Simulation summary

Within RPBE ΔSCF on r2SCAN+rVV10 geometries, an N atom (in C2H6N; bonded to 2 C, and to 2 Mo of the surface) of reacted Ta(NMe2)5 (split into C8H24N4Ta (on Mo and O) and C2H6N (on Mo)) on Mo(110), with half a layer of O in threefold hollows (2×1) (coverage 0.89 per nm²) (remark: not checked against measurements; other products may be lower) is found to have a core-level N 1s binding-energy shift (relative to N bonded to 2 C and Ta in gaseous Ta(NMe2)5, a mean over 5 such atoms, after adding the adsorbate-free surface's work function) of 0.48 eV.

The N_O-P_Si complex in zircon-type HfO₄Si (charge 0, atom: N with 1 P at 1.55 Å and 2 Hf at 2.11 to 2.21 Å, part of the defect) was studied in PBEsol ΔSCF on r2SCAN geometries (remark: such values missed their lab check), where its N 1s binding energy minus that of nitrogen substituting for oxygen in charge state -1 equals 1.26 eV.

An N atom (in C6H18N3Zr; bonded to 2 C and Zr; one of 3 alike) of the adsorbed product of the step O-H* + Zr(NMe2)4 → O-Zr(NMe2)3* + HNMe2 on amorphous HfO2 with 6.7 OH per nm² (coverage 0.84 per nm²) was studied in HSE06 ΔSCF on r2SCAN+rVV10 geometries (remark: not checked against measurements; one small patch, and a learned potential made the glass; the product may have lower forms), where its N 1s binding energy shift with respect to N bound to 2 C and one Zr in gas-phase TDMAZr equals -1.03 eV.

The Cd_Ga-F_N complex in wurtzite GaN in P6₃mc, No. 186 (charge +1, atom: N with 3 Ga at 1.89 to 1.92 Å and 1 Cd at 2.13 Å, 2.1 Å from the defect) was studied in HSE06 ΔSCF on r2SCAN geometries (remark: such values missed their lab check), where its N 1s core-level shift relative to the perfect crystal equals -0.20 eV.

An N atom (in C7H11NZr; bonded to 2 C and Zr; accepting an H bond from O) of the adsorbed product of the step O-Zr(C5H5)(NMe2)2* + H → O-Zr(C5H5)(NMe2)* + HNMe2 (earlier: ZrCp(NMe2)3 binds at O-H and loses NMe2 as HNMe2) on low-cristobalite SiO₂ (101) facet terminated by single silanols at 4.9/nm² (θ = 0.61 nm⁻²) was studied in HSE06 ΔSCF on r2SCAN+rVV10 geometries (remark: not checked against measurements; the product may have lower forms), where its N 1s chemical shift relative to N bonded to 2 C and Zr in gaseous cyclopentadienyltris(dimethylamido)zirconium, averaged over 3 such atoms equals 0.13 eV.

Within r2SCAN ΔSCF on r2SCAN+rVV10 geometries, an N atom (bonded to H and 2 C, and to Co of the surface) of intact adsorbed HNMe2 on bare Co(0001) (coverage 1.19 per nm²) (remark: not checked against measurements) is found to have a core-level N 1s binding-energy shift (relative to N bonded to H and 2 C in gaseous HNMe2, after adding the adsorbate-free surface's work function) of -0.02 eV, an initial-state part of the N 1s shift (relative to N bonded to H and 2 C in gaseous HNMe2, after adding the adsorbate-free surface's work function) of 2.83 eV and a final-state (screening) part of the N 1s shift (relative to N bonded to H and 2 C in gaseous HNMe2, after adding the adsorbate-free surface's work function) of -2.85 eV.

Within r2SCAN ΔSCF, N on O's site next to Ti on Hf's site in HfZrO4 in Pc (polar orthorhombic phase, Hf and Zr in alternate (001) planes, charge +1, on the O site with 2 Hf at 2.04 to 2.14 Å and 1 Zr at 2.17 Å, atom: N with 1 O at 1.51 Å, 1 Ti at 2.09 Å, 1 Hf at 2.18 Å and 1 Zr at 2.32 Å, part of the defect) (remark: such values missed their lab check) is found to have a N 1s binding energy minus that of nitrogen substituting for oxygen in charge state -1 of 2.75 eV, an initial-state contribution to the N 1s core-level shift relative to substitutional N on the O site in charge state -1 of 2.63 eV and a N 1s XPS shift due to final-state effects (referenced to nitrogen substituting for oxygen in the -1 charge state) of 0.12 eV.

Within r2SCAN ΔSCF on r2SCAN+rVV10 geometries, an N atom (bonded to 2 C and Hf, and to W of the surface) of intact adsorbed HfCp(NMe2)3 on clean W(110) surface (θ = 0.88 nm⁻²) (remark: not checked against measurements; partly dissociated, with a bond stretched by over 18%) is found to have a core-level N 1s binding-energy shift (relative to N bonded to 2 C and Hf in gaseous HfCp(NMe2)3, a mean over 3 such atoms, after adding the adsorbate-free surface's work function) of 0.51 eV, an initial-state part of the N 1s shift (relative to N bonded to 2 C and Hf in gaseous HfCp(NMe2)3, a mean over 3 such atoms, after adding the adsorbate-free surface's work function) of 2.60 eV and a final-state (screening) part of the N 1s shift (relative to N bonded to 2 C and Hf in gaseous HfCp(NMe2)3, a mean over 3 such atoms, after adding the adsorbate-free surface's work function) of -2.09 eV.

Within r2SCAN ΔSCF on r2SCAN+rVV10 geometries, an N atom (bonded to 2 C and W, and to Al of the surface) of intact adsorbed W(NtBu)2(NMe2)2 on amorphous Al₂O₃ with 7.2 OH groups/nm² (θ = 0.45 nm⁻²) (remark: not checked against measurements; one small patch, and a learned potential made the glass; the surface is metastable, as it has a lower form; at best metastable, as a reacted form is lower) is found to have a ΔBE(N 1s) relative to N coordinated to 2 C and one W in gaseous W(NtBu)2(NMe2)2 of 0.23 eV, an initial-state part of the N 1s shift (relative to N bonded to 2 C and W in gaseous W(NtBu)2(NMe2)2) of 0.74 eV and a final-state (screening) part of the N 1s shift (relative to N bonded to 2 C and W in gaseous W(NtBu)2(NMe2)2) of -0.51 eV.

N on P's site next to Te on P's site in zinc-blende GaP in F-43m (charge +1, atom: N with 4 Ga at 2.01 to 2.07 Å, part of the defect) was studied in r2SCAN ΔSCF (remark: such values missed their lab check; one k-point can split like atoms by about 0.3 eV), where its N 1s binding energy minus that of nitrogen substituting for phosphorus in charge state 0 equals 0.33 eV, its initial-state contribution to the N 1s core-level shift relative to substitutional N on the P site in charge state 0 equals 0.33 eV and its N 1s XPS shift due to final-state effects (referenced to nitrogen substituting for phosphorus in the 0 charge state) equals 0.00 eV.

An N atom (bonded to 2 C and Ta, and to Ir of the surface; one of 2 alike) of intact adsorbed Ta(NtBu)(NEt2)3 on clean Ir(111) surface (θ = 0.63 nm⁻²) was studied in RPBE ΔSCF on r2SCAN+rVV10 geometries (remark: not checked against measurements), where its core-level N 1s binding-energy shift (relative to N bonded to 2 C and Ta in gaseous Ta(NtBu)(NEt2)3, after adding the adsorbate-free surface's work function) equals 0.67 eV.

An N atom (in C3H9NOZr; bonded to 2 C and Zr) of the adsorbed product of the step (O)2Zr(NEtMe)2* + H2O → (O)2Zr(NEtMe)(OH)* + HNEtMe (earlier: Zr(NEtMe)4 binds at O-H and loses NEtMe as HNEtMe, then the grafted group loses NEtMe as HNEtMe to another O-H) on hydroxylated monoclinic ZrO₂(-111) surface (4.5 bridging OH/nm²) (θ = 0.75 nm⁻²) was studied in HSE06 ΔSCF on r2SCAN+rVV10 geometries (remark: not checked against measurements; the product may have lower forms), where its N 1s BE shift (ref. N bonded to 2 C and Zr in TEMAZ gas) equals -0.45 eV.

An N atom (in C2H6N; bonded to 2 C, and to Ti of the surface) of the adsorbed product of the step Hf(NMe2)3* → Hf(NMe2)2* + NMe2* (earlier: Hf(NMe2)4 dissociates at its bond to NMe2) on clean TiN(100) (θ = 0.86 nm⁻²) was studied in PBEsol ΔSCF on r2SCAN+rVV10 geometries (remark: not checked against measurements; the program warned about the relaxation's electronic state; the product may have lower forms), where its N 1s core-level shift relative to N bonded to 2 C and Hf in gas-phase Hf(NMe2)4 (adsorbate-free surface's work function added) equals -2.31 eV.

Ta on Si's site in beta-Si3N4 in P63/m (charge -1, atom: N with 2 Si at 1.68 to 1.70 Å and 1 Ta at 1.99 Å, 2.0 Å from the defect) was studied in r2SCAN ΔSCF (remark: such values missed their lab check; the ground state's spin is unsure), where its N 1s core-level shift relative to the same site in the perfect crystal equals -1.11 eV, its N 1s binding energy minus its site-averaged value in the defect-free lattice equals -1.41 eV, its initial-state N 1s binding-energy shift with respect to the corresponding site in the pristine crystal equals -0.79 eV and its final-state contribution to the N 1s core-level shift relative to the same site in the perfect crystal equals -0.32 eV.

Within r2SCAN ΔSCF on HSE06 geometries, an N atom (bonded to 1 H at 1.02 Å and 2 Si at 1.72 to 1.74 Å; bonded to the added H; 0.1 Å into the amorphous Si3N4 from the interface) at interstitial H (charge +1; 0.9 Å into the amorphous Si3N4 from the interface) in a stack of Si₃N₄/Si(001) (remark: atoms' shifts narrowly missed their lab check; one small model of the interface; a bond of the stack has broken) is found to have a defect-induced shift in the N 1s binding energy of the same atom of 0.69 eV.

Within r2SCAN ΔSCF on r2SCAN+rVV10 geometries, an N atom (bonded to 2 C and Hf, and to Ti of the surface) of intact adsorbed HfCp(NMe2)3 on hydroxylated (001) surface of anatase TiO₂ with 4.7 terminal OH groups per nm² (θ = 0.78 nm⁻²) (remark: not checked against measurements; the real surface's full reconstruction is left out; at best metastable, as a reacted form is lower) is found to have a core-level N 1s binding-energy shift relative to N bonded to 2 C and Hf in gaseous HfCp(NMe2)3, a mean over 3 such atoms of 0.93 eV, an initial-state N 1s chemical shift relative to N bonded to 2 C and Hf in gaseous HfCp(NMe2)3, averaged over 3 such sites of 2.23 eV and a screening contribution to the N 1s binding-energy shift relative to N bonded to 2 C and Hf in cyclopentadienyltris(dimethylamido)hafnium vapour, averaged over 3 such atoms of -1.30 eV.

An N atom (bonded to C and W) of intact adsorbed W(NtBu)2(NMe2)2 on bare Cu(111) (coverage 0.67 per nm²) was studied in PBEsol ΔSCF on r2SCAN+rVV10 geometries (remark: not checked against measurements; a charge-transfer final state, so the main line may lie higher), where its core-level N 1s binding-energy shift (relative to N bonded to C and W in gaseous W(NtBu)2(NMe2)2, after adding the adsorbate-free surface's work function) equals 0.15 eV.

Within PBEsol ΔSCF on HSE06 geometries, an N atom (bonded to 2 Si at 1.63 to 1.65 Å with an angle of 117°; 2.7 Å from the defect's centre; 3.5 Å into the amorphous Si3N4 from the interface at the Ga face (0001) of GaN) at an N vacancy (charge -1; 5.1 Å into the amorphous Si3N4 from the interface at the Ga face (0001) of GaN) in a stack of Si₃N₄ on polar-face GaN (remark: atoms' shifts narrowly missed their lab check; one small model of the interface; includes a wider rearrangement of the stack; atoms move off their sites; a lower structure may be missing) is found to have a defect-induced shift in the N 1s binding energy of the same atom of -2.05 eV, a N 1s core-level shift in the initial-state approximation, with respect to the same atom in the absence of the defect of -1.68 eV and a N 1s ΔBE, final-state part (with defect minus without, same atom) of -0.37 eV.

N on O's site next to Zr on La's site in hexagonal La2O3 in P-3m1 (charge -2, on the O site with 6 La at 2.73 Å, atom: N with 1 Zr at 2.09 Å and 5 La at 2.69 to 3.25 Å, part of the defect) was studied in r2SCAN ΔSCF (remark: such values missed their lab check), where its N 1s binding energy minus that of nitrogen substituting for oxygen in charge state -1 equals 0.11 eV, its initial-state contribution to the N 1s core-level shift relative to substitutional N on the O site in charge state -1 equals 0.25 eV and its N 1s XPS shift due to final-state effects (referenced to nitrogen substituting for oxygen in the -1 charge state) equals -0.14 eV.

An N atom (bonded to 3 Al of the surface) of reacted NO (split into N (on Al) and O (on Al)) on clean Al(111) surface (θ = 0.91 nm⁻²) was studied in PBEsol ΔSCF on r2SCAN+rVV10 geometries (remark: not checked against measurements; other products may be lower), where its work-function-corrected N 1s binding energy shift vs. N with 3 bonded H neighbours in NH₃ vapour (Φ of the adsorbate-free surface added) equals -5.59 eV.

The Ge_Al-Zn_Al complex in w-AlN (charge 0, atom: N with 1 Ge at 1.83 Å, 2 Al at 1.88 to 1.89 Å and 1 Zn at 2.06 Å, 1.8 Å from the defect) was studied in PBEsol ΔSCF on r2SCAN geometries (remark: such values missed their lab check), where its N 1s core-level shift relative to the perfect crystal equals 0.29 eV.

An N atom (bonded to 2 Si at 1.72 to 1.77 Å and 1 Sb at 2.18 Å; bonded to the added Sb; 5.1 Å into the amorphous Si3N4 from the other interface) at a Si dangling bond (backed by three N) with Sb in place of the Si (charge 0; 6.6 Å into the amorphous Si3N4 from the interface) in a stack of Si₃N₄ with an overlayer of SiO₂ was studied in HSE06 ΔSCF (remark: atoms' shifts narrowly missed their lab check; one small model of the interface), where its defect-induced shift in the N 1s binding energy of the same atom equals -0.55 eV.

Within HSE06 ΔSCF, an N atom (bonded to 1 H at 1.03 Å and 2 Si at 1.72 to 1.75 Å; 2.5 Å from the defect's centre; 2.6 Å into the amorphous Si3N4 from the interface at the metal face (0001) of Al0.25Ga0.75N) at an N dangling bond (backed by two Si and one Ga) (charge 0; spin moment 1 μB; 1.1 Å into the amorphous Si3N4 from the interface at the metal face (0001) of Al0.25Ga0.75N) in a stack of Si3N4 on the polar faces of Al0.25Ga0.75N (remark: atoms' shifts narrowly missed their lab check; one small model of the interface; the mean of any spin-split line) is found to have a defect-induced shift in the N 1s binding energy of the same atom of -0.15 eV.

Within r2SCAN ΔSCF on r2SCAN+rVV10 geometries, an N atom (bonded to 2 C and Hf; one of 2 alike) of intact adsorbed HfCp(NMe2)3 on clean NiAl(110) (θ = 1.08 nm⁻²) (remark: not checked against measurements; the hole is probably overscreened in this small cell; a charge-transfer final state, so the main line may lie higher) is found to have a core-level N 1s binding-energy shift (relative to N bonded to 2 C and Hf in gaseous HfCp(NMe2)3, a mean over 3 such atoms, after adding the adsorbate-free surface's work function) of 1.06 eV and a final-state (screening) part of the N 1s shift (relative to N bonded to 2 C and Hf in gaseous HfCp(NMe2)3, a mean over 3 such atoms, after adding the adsorbate-free surface's work function) of -0.89 eV.

Within PBEsol ΔSCF on r2SCAN+rVV10 geometries, an N atom (in C8H24N4Ta; bonded to 2 C and Ta) of the adsorbed product of the step Ta(NMe2)5 → Ta(NMe2)4* + NMe2* on clean Ru(0001) surface (θ = 0.99 nm⁻²) (remark: not checked against measurements; the product may have lower forms; the hole is probably overscreened in this small cell; a charge-transfer final state, so the main line may lie higher) is found to have a core-level N 1s binding-energy shift (relative to N bonded to 2 C and Ta in gaseous Ta(NMe2)5, a mean over 5 such atoms, after adding the adsorbate-free surface's work function) of 0.47 eV.

An N atom (in C8H24N4Ta; bonded to 2 C and Ta, and to Ti of the surface; one of 2 alike) of reacted Ta(NMe2)5 (split into C8H24N4Ta (on Si and Ti) and C2H6N (on Ti)) on pristine C54 TiSi₂(001) (θ = 0.64 nm⁻²) was studied in PBEsol ΔSCF on r2SCAN+rVV10 geometries (remark: not checked against measurements; the thin slab distorts; the surface is metastable, as it has a lower form; other products may be lower), where its core-level N 1s binding-energy shift (relative to N bonded to 2 C and Ta in gaseous Ta(NMe2)5, a mean over 5 such atoms, after adding the adsorbate-free surface's work function) equals -0.79 eV.

Within RPBE ΔSCF on r2SCAN+rVV10 geometries, an N atom (in NH2; bonded to 2 H, and to 3 Ti of the surface) of the adsorbed product of the step NH3 → NH2* + H* (NH3 dissociates at a bond to H) on clean Ti(0001) surface (θ = 0.84 nm⁻²) (remark: not checked against measurements; the product may have lower forms) is found to have a work-function-corrected N 1s binding energy shift vs. N with 3 bonded H neighbours in NH₃ vapour (Φ of the adsorbate-free surface added) of -2.76 eV.

Within CCSD(T) with a fixed core hole on r2SCAN+rVV10 geometries, an N atom (bonded to H, N and C) of gaseous methylhydrazine (MeNHNH2) (in the isolated-molecule limit) is found to have a ΔBE(N 1s) vs. gas-phase NH₃ (reference N bonded to 3 H) of 0.18 eV.

An N atom (in C11H22HfN3; bonded to 2 C and Hf, and to Ru of the surface) of reacted HfCp(NMe2)3 (split into C11H22HfN3 (on Al and Ru) and H (on Ru)) on bare RuAl(110) (coverage 1.00 per nm²) was studied in PBEsol ΔSCF on r2SCAN+rVV10 geometries (remark: not checked against measurements; other products may be lower), where its core-level N 1s binding-energy shift (relative to N bonded to 2 C and Hf in gaseous HfCp(NMe2)3, a mean over 3 such atoms, after adding the adsorbate-free surface's work function) equals 0.18 eV.

An N atom (bonded to 3 Si at 1.75 to 1.77 Å; 5.9 Å from the defect's centre; 0.9 Å into the 4H-SiC from the interface) at interstitial H (charge -1; 3.5 Å into the amorphous SiO2 from the interface) in a stack of nitrided SiO2 on 4H-SiC(11-20) was studied in PBEsol ΔSCF on HSE06 geometries (remark: atoms' shifts narrowly missed their lab check; one small model of the interface), where its defect-induced shift in the N 1s binding energy of the same atom equals -0.30 eV, its N 1s core-level shift in the initial-state approximation, with respect to the same atom in the absence of the defect equals -0.30 eV and its N 1s ΔBE, final-state part (with defect minus without, same atom) equals 0.00 eV.

Within r2SCAN ΔSCF on r2SCAN+rVV10 geometries, an N atom (in C4H13N2Si; bonded to 2 C and Si) of the adsorbed product of the step O-H* + SiH(NMe2)3 → O-SiH(NMe2)2* + HNMe2 on hydroxylated (111) surface of bixbyite-type In₂O₃ with a bridging OH coverage of 3.4 nm⁻² (θ = 0.56 nm⁻²) (remark: not checked against measurements; the product may have lower forms) is found to have a N 1s XPS chemical shift vs. gas-phase SiH[N(CH3)2]3 (N bonded to 2 C and Si) of -0.56 eV, a N 1s core-level shift in the initial-state approximation, referenced to N bonded to 2 C and Si in gaseous HSi(NMe2)3 of 0.27 eV and a final-state (screening) part of the N 1s shift relative to N bonded to 2 C and Si in gaseous SiH(NMe2)3 of -0.83 eV.

Within HSE06 ΔSCF on r2SCAN geometries, the F_O-N_O complex in α-OSn (charge 0, atom: N with 4 Sn at 2.16 to 2.20 Å, 1 F at 2.75 Å and 3 O at 2.78 Å, part of the defect) (remark: such values missed their lab check) is found to have a N 1s binding energy minus that of nitrogen substituting for oxygen in charge state -1 of 0.30 eV.